cubic CoSi (P213, cubic) (B20 structure, in shear on (001) along [110], other stresses relaxed) was studied in r2SCAN meta-GGA, where its relative volume change at 21% shear strain equals 2.3 % and its relative volume change at 24.5% shear strain equals 3.0 %.
Within r2SCAN meta-GGA, cubic AlAs (F-43m, cubic) (in uniaxial strain normal to (110), lateral lattice held) is found to have a volume strain ε_V in tension at ε = 18% of 18.0 %, a volume strain ε_V in tension at ε = 21% of 21.0 %, a volume strain ε_V in tension at ε = 24% of 24.0 %, a volume strain ε_V in tension at ε = 27% of 27.0 %, a volume strain ε_V in tension at ε = 30% of 30.0 % and a volume strain ε_V in tension at ε = 33% of 33.0 %.